Calculated properties

Compound	System	Method	Remark	Result
(101) face of alpha-cristobalite SiO2 carrying 4.9 hydroxyls per square nanometre as single silanols	Hf atom (in C6H16HfN2; bonded to 2 N, and to 2 O of the surface) of the adsorbed product of the step O-Hf(NEtMe)3* + H → O-Hf(NEtMe)2* + HNEtMe (earlier: Hf(NEtMe)4 binds at O-H and loses NEtMe as HNEtMe), at a coverage of 0.61/nm²	PBEsol ΔSCF on r2SCAN+rVV10 geometries	not checked against measurements; the product may have lower forms; about the mean of a spin-split line; less sure for a transition metal in a compound	Hf 4f7/2 BE shift (ref. Hf bound to 4 N in gaseous TEMAH) 0.85 eV
OH-terminated m-HfO2(-111) (terminal OH: 2.3 nm⁻², bridging OH: 2.3 nm⁻²)	Hf atom (bonded to O and 11 C, and to O of the surface) of intact adsorbed Hf(MeCp)2Me(OMe), at a coverage of 0.76/nm²	r2SCAN ΔSCF on r2SCAN+rVV10 geometries	its lab check passed, but had no case like this; less sure for a transition metal in a compound	Hf 4f7/2 BE shift from the substrate signal -0.26 eV; initial-state contribution to the Hf 4f7/2 core-level shift relative to the substrate peak 0.00 eV; ΔBE_final(Hf 4f7/2) vs. substrate peak -0.26 eV